Calculated properties

compound & symmetry & theory & remark & effective mass of electrons [m₀] \\
\hline
Pb$_{8}$Se$_{3}$Te$_{2}$S$_{3}$ & P2/m & r2SCAN & - & 0.18 \\
Pb$_{2}$Ti$_{4}$O$_{9}$ClF & Cm & PBEsol & doubtful & 1.91 \\